{"compound": "GeO2/Ge(111)", "system": "O atom (bonded to 2 Ge at 1.73 to 1.79 Å with an angle of 136°; 3.6 Å from the defect's centre; 0.5 Å into the amorphous GeO2 from the interface) at a Ge dangling bond (backed by three Ge) (charge 0; spin moment 1 μB; 1.0 Å into the Ge from the interface) in a stack", "method": "PBEsol ΔSCF on HSE06 geometries", "remark": "atoms' shifts narrowly missed their lab check; one small model of the interface; the mean of any spin-split line", "core-level O 1s binding-energy shift (relative to the mean line inside the amorphous GeO2 without the defect) [eV]": -0.90}
{"compound": "HfZrO4", "space_group": "Pc", "system": "La-F pair (La(Zr)–F(O)), polar orthorhombic phase, Hf and Zr in alternate (001) planes, charge 0, on the O site with 2 Zr at 2.04 to 2.16 Å and 1 Hf at 2.13 Å, atom: Hf with 6 O at 2.04 to 2.29 Å and 1 F at 2.11 Å, 2.1 Å from the defect", "method": "r²SCAN", "Bader charge of Hf (ground state) [e]": 2.65, "change in the Bader charge of Hf (from the perfect crystal) [e]": -0.01}